Calculated properties

Crystal; System; Method; Remark; ¹⁷O QCC (C_Q) [MHz]; Quadrupolar asymmetry parameter ηQ
amorphous InGaZnO4; "O atom (bonded to 2 In, 1 Ga and 1 Zn; 2.37 Å from the defect) at an O vacancy holding one H (charge -1; as H on metal; the missing O was bonded to 1 In, 2 Ga and 1 Zn; nearest metals Ga at 2.0 Å, Zn at 2.0 Å, Ga at 2.2 Å, In at 2.4 Å and Zn at 3.3 Å)"; r²SCAN; "such values missed their lab check; a learned potential made the glass; it may ionize in a larger cell; metals trap two of the electrons, and in HSE06 such forms are almost never as stable as charge +1"; -4.93; 0.42